1. K2PbO2F2 (space group I4/mmm, no. 139): r2SCAN meta-GGA magnetic moment 0.00 μ_B/atom
2. B1 CaO: G0W0 from r2SCAN theoretical minimum direct gap minus fundamental gap from G0W0, excluding exciton binding 0.45 eV